Calculated properties

Calculations on HoWO₄Cl (space group #12) with r2SCAN yield an ωLO,max of 1009 cm^-1.
With r2SCAN+U and HSE06, we obtain for MnV(P₂O₇)₂ (space group #1) an ωLO,max of 1283 cm^-1.